Calculations on Pd$_3$In$_2$Sb in #63 with DFT-r2SCAN yield a plasma frequency of 5.34 eV, a rms Fermi velocity of 7.27 ×10⁵ m/s, a resistivity times mean free path of 13.8 ×10⁻¹⁶ Ω m², a lowest plasma frequency of 4.77 eV, a highest plasma frequency of 5.64 eV and a resistivity times mean free path along best axis of 12.6 ×10⁻¹⁶ Ω m².